[r²SCAN] Y4RuGa12 in Im-3m: states at the Fermi level = 0.43 per eV per atom
[r²SCAN] GaInAu₂Ca in P4/nmm: unscreened plasma energy of free electrons = 5.43 eV, least unscreened plasma energy over polarisations = 2.95 eV, lowest plasmon = 10.51 eV, plasmonic quality −ε1/ε2 at 633 nm = 1.0, sunlight absorbed by an opaque piece = 27 %, daylight through a 10 nm film = 33 %
[r2SCAN+U] SrCaFeSnO6 in F-43m: field gradient Vzz (Sr) = 0.00 ×10²¹ V/m², field gradient Vzz (Ca) = 0.00 ×10²¹ V/m², field gradient Vzz (Fe) = 0.00 ×10²¹ V/m², field gradient Vzz (Sn) = 0.00 ×10²¹ V/m², field gradient Vzz (O) = 10.8 ×10²¹ V/m², field gradient's asymmetry (O) = 0.12
[r2SCAN+U+rVV10] MnTl₆Br₈ in Fm3̄m: distance to the next valence band of its spin = 0.00 eV
[r²SCAN] LaNi2SnN in Cmcm: plasma frequency = 2.52 eV, rms Fermi velocity = 2.67 ×10⁵ m/s, resistivity times mean free path = 22.3 ×10⁻¹⁶ Ω m², lowest plasma frequency = 1.84 eV, highest plasma frequency = 2.87 eV, resistivity times mean free path along best axis = 18.2 ×10⁻¹⁶ Ω m²
[r2SCAN with spin–orbit coupling] SrBOF₃ in P2₁/c: valence spin splitting = 0.00 meV, valence spin splitting coefficient α = 0.00 eV Å, conduction spin splitting = 0.00 meV, conduction spin splitting coefficient α = 0.00 eV Å
[r2SCAN+rVV10] Zr₂MnK₂Te₆ in C2/m: field gradient Vzz (K) = -1.14 ×10²¹ V/m², field gradient's asymmetry (K) = 0.11, quadrupole coupling size (K) = 1.66 MHz, highest NQR line (K) = 0.831 MHz, field gradient Vzz (Mn) = -0.58 ×10²¹ V/m², field gradient's asymmetry (Mn) = 0.11
[r²SCAN] Tc₄U₂La₃ in C2/m: states at the Fermi level per eV per atom of its element (La 5d) = 0.69, states at the Fermi level per eV per atom of its element (La 4f) = 0.059, states at the Fermi level per eV per atom of its element (U 6d) = 0.50, states at the Fermi level per eV per atom of its element (U 5f) = 1.07, states at the Fermi level per eV per atom of its element (Tc 4d) = 0.49